r2SCAN run on CoCu (P-3m1, trigonal) finished: average volume per atom = 11.1 Å³/atom
r2SCAN+U run on CuIrTaO6 (Pc, monoclinic) finished: average volume per atom = 11.0 Å³/atom
r2SCAN run on ZrPd8Ga2 (C2/m) finished: average volume per atom = 15.3 Å³/atom
r2SCAN run on Ti2VB6 (P6/mmm, hexagonal) finished: average volume per atom = 8.2 Å³/atom
r2SCAN+U run on CaLa7Mn8O24 (Pm, monoclinic) finished: average volume per atom = 11.9 Å³/atom
r2SCAN run on BaLaSi4N7 (P6_3mc, hexagonal) finished: average volume per atom = 12.8 Å³/atom
r2SCAN run on CaLaPd2Ga2 (P-3m1, trigonal) finished: average volume per atom = 22.0 Å³/atom
r2SCAN run on SrCuUS4 (P2_1/m, monoclinic) finished: average volume per atom = 21.6 Å³/atom